Calculated properties

We ran r²SCAN on an O atom (bonded to 3 In; 3.28 Å from the defect) at interstitial H (charge -1; as a hydroxyl; nearest metals Zn at 2.4 Å, Zn at 2.4 Å, Zn at 2.5 Å, Zn at 2.5 Å and Ga at 2.6 Å) in underdense amorphous InGaZnO₄ of density 4.75 g/cm³ (remark: such values missed their lab check; a learned potential made the glass; it may ionize in a larger cell; metals trap two of the electrons, and in HSE06 such forms are almost never as stable as charge +1) and found that its oxygen-17 quadrupolar coupling C_Q is 3.99 MHz and its electric field gradient asymmetry parameter is 0.50.